formula, system, method, remark, energy barrier for the surface reaction from the adsorbed initial state [eV]
the reaction Mo(N(CH3)2)4* → Mo(CH3NCH2)(N(CH3)2)3* + H* on Mo(110) precovered with 9.1 C per nm², 1.75 nm² cell, optB88-vdW//rev-vdW-DF2, the same calculation in rev-vdW-DF2 missed its lab check on clean surfaces' barriers; the surface itself rearranges; the layer rearranges into a lower form than its reference; it may split as it lands; the layer has a lower arrangement that the search missed; counts from the reactant's rearranged layer; may include a further rebuilding of the surface, 0.89
"cleavage of hydrogen from surface-bound CH₃CCHCCH₂, with CH₂CCHCCH₂ and H both staying adsorbed, on RuAl(100) terminated by aluminum", -, optB88-vdW//rev-vdW-DF2, the same calculation in rev-vdW-DF2 missed its lab check, 1.38